In (101) on spinel-type MgAl2O4 (001) by r2SCAN+rVV10 -> interface distance d_int 2.92 Å
β-In0.25Ga1.75O3/β-Ga2O3 on β-In0.25Ga1.75O3(001) by a dielectric-dependent hybrid + SOC -> conduction band offset (β-Ga2O3 relative to β-In0.25Ga1.75O3) 0.106 eV, computed band gap of β-In0.25Ga1.75O3 4.739 eV, computed band gap of β-Ga2O3 4.800 eV
P42/mnm GeO2(110) on Pbcn Rh2S3(100) by r2SCAN+rVV10 with HSE06 band edges -> valence band offset (GeO2 relative to Rh2S3) -2.69 eV, conduction band offset (GeO2 relative to Rh2S3) -0.09 eV
SrTa2O6 (100) (Pnma)/YScO3 (001) (Pnma) by r2SCAN+rVV10 -> work of separation 2.67 J m⁻², closest atomic contact across the interface 2.05 Å, interfacial dipole 0.63 eV
TaSb2 (10-1) (C2/m)/Ag2GeO3 (010) (P2_12_12_1) interface by r2SCAN+rVV10 with HSE06 band edges (remark: this method failed a lab check: a barrier's change between two metals on one substrate) -> electron injection barrier 0.06 eV, hole injection barrier 1.18 eV
GaAs/In0.0625Ga0.9375P on GaAs(001) by HSE06 + SOC -> conduction band offset (In0.0625Ga0.9375P relative to GaAs) 0.075 eV, valence band offset (GaAs relative to In0.0625Ga0.9375P) 0.290 eV, computed band gap of GaAs 1.304 eV, computed band gap of In0.0625Ga0.9375P 1.669 eV
HfSiO4 with a crystalline W3TaN4 overlayer, with 2 O/nm² at the interface by r2SCAN with HSE06 band edges (remark: a learned potential made the glass; doubtful) -> hole injection barrier 3.124 eV
HfO2 with a largely disordered Ni3Zr overlayer, with 2 O/nm² at the interface by r²SCAN (remark: a learned potential made the glass) -> electrode work function (WF) after interface cleavage 3.879 eV, unrelaxed work of adhesion 3.406 J m⁻²
crystalline W3Nb on amorphous ZrO2 with 7 O/nm² between them by r2SCAN with HSE06 band edges (remark: a learned potential made the glass; doubtful) -> hole injection barrier 3.49 eV
Ti5Sn3 deposited on Si (111) by r²SCAN -> γ_int -0.02 J m⁻²
Al (110) (Fm-3m)/SrBiO3 (010) (P2_1/c) interface by r2SCAN+rVV10 with HSE06 band edges (remark: this method failed a lab check: a barrier's change between two metals on one substrate) -> electron injection barrier -0.21 eV, hole injection barrier 1.30 eV
Pt (111)/1L-MoSi2N4 junction by r2SCAN+rVV10 with HSE06 band edges (remark: this method failed a lab check: a barrier's change between two contacts, against spectra) -> electron injection barrier 1.414 eV, hole injection barrier 0.963 eV